Simulation summary

With r²SCAN, we obtain for PdSiSe [Pca21] a Pd 4d electron count per atom (filled states) of 9.0, a centroid of the occupied Pd 4d PDOS (E_VBM = 0) of -3.81 eV, a Si 3p electron count per atom (filled states) of 2.4, a centroid of the occupied Si 3p PDOS (E_VBM = 0) of -3.50 eV, a Se 4p electron count per atom (filled states) of 4.4 and a centroid of the occupied Se 4p PDOS (E_VBM = 0) of -3.35 eV.

With r²SCAN+U, we obtain for Rb2BiPuO6 [Fm-3m] a Rb 4p electron count per atom (filled states) of 5.9, a centroid of the occupied Rb 4p PDOS (E_VBM = 0) of -9.29 eV, a Bi 6s electron count per atom (filled states) of 1.7, a centroid of the occupied Bi 6s PDOS (E_VBM = 0) of -8.44 eV, a Bi 6p electron count per atom (filled states) of 1.2 and a centroid of the occupied Bi 6p PDOS (E_VBM = 0) of -4.06 eV.

With r²SCAN+rVV10, we obtain for InSn2I5 [I4/mcm] an I 5p electron count per atom (filled states) of 5.2 and a centroid of the occupied I 5p PDOS (E_VBM = 0) of -1.83 eV.

Calculations on K3ErCl6 [P21/c] with r²SCAN+rVV10 yield a K 3p electron count per atom (filled states) of 6.0, a centroid of the occupied K 3p PDOS (E_VBM = 0) of -11.12 eV, an Er 5d electron count per atom (filled states) of 1.7, a Cl 3p electron count per atom (filled states) of 5.6 and a centroid of the occupied Cl 3p PDOS (E_VBM = 0) of -1.01 eV.

Calculations on Mg3Ag12In [P4/mmm] with r²SCAN yield an Ag 4d electron count per atom (filled states) of 9.9, a mean energy of the filled silver 4d states measured from the Fermi level of -5.11 eV, an In 5s electron count per atom (filled states) of 1.5, a mean energy of the filled indium 5s states measured from the Fermi level of -5.90 eV, an In 5p electron count per atom (filled states) of 2.7 and a mean energy of the filled indium 5p states measured from the Fermi level of -3.26 eV.

Calculations on half-Heusler HfPtGe with r²SCAN yield a Ge 4p electron count per atom (filled states) of 3.1 and a centroid of the occupied Ge 4p PDOS (E_VBM = 0) of -3.07 eV.

Calculations on Na2YIrO6 [P2_1/c] with r²SCAN yield an Y 4d electron count per atom (filled states) of 1.2, a mean energy of the filled yttrium 4d states measured from the Fermi level of -3.18 eV, an Ir 5d electron count per atom (filled states) of 5.8, a mean energy of the filled iridium 5d states measured from the Fermi level of -5.83 eV, an O 2p electron count per atom (filled states) of 4.9 and a mean energy of the filled oxygen 2p states measured from the Fermi level of -2.75 eV.

Calculations on NH4AuI3 [P-1] with r²SCAN+rVV10 yield an I 5p electron count per atom (filled states) of 5.4 and a mean energy of the filled iodine 5p states measured from the Fermi level of -2.25 eV.

With r²SCAN+U+rVV10, we obtain for MoOSeCl7 [P-1] a Mo 4d electron count per atom (filled states) of 3.8, a centroid of the occupied Mo 4d PDOS (E_VBM = 0) of -3.91 eV, an O 2p electron count per atom (filled states) of 4.3, a centroid of the occupied O 2p PDOS (E_VBM = 0) of -4.01 eV, a Se 4p electron count per atom (filled states) of 2.5 and a centroid of the occupied Se 4p PDOS (E_VBM = 0) of -5.70 eV.

Calculations on KLiBi2F8 [P-1] with r²SCAN yield a F 2p electron count per atom (filled states) of 5.7 and a centroid of the occupied F 2p PDOS (E_VBM = 0) of -2.36 eV.

Calculations on CaRh4Ge6 [I-42m] with r²SCAN yield a Rh 4d electron count per atom (filled states) of 8.4, a mean energy of the filled rhodium 4d states measured from the Fermi level of -3.45 eV, a Ge 4s electron count per atom (filled states) of 1.5, a mean energy of the filled germanium 4s states measured from the Fermi level of -9.06 eV, a Ge 4p electron count per atom (filled states) of 2.6 and a mean energy of the filled germanium 4p states measured from the Fermi level of -3.69 eV.

Calculations on NaOsF6 [Fm-3m] with r²SCAN yield an Os 5d electron count per atom (filled states) of 4.9, a centroid of the occupied Os 5d PDOS (E_VBM = 0) of -4.39 eV, a F 2p electron count per atom (filled states) of 5.5 and a centroid of the occupied F 2p PDOS (E_VBM = 0) of -3.99 eV.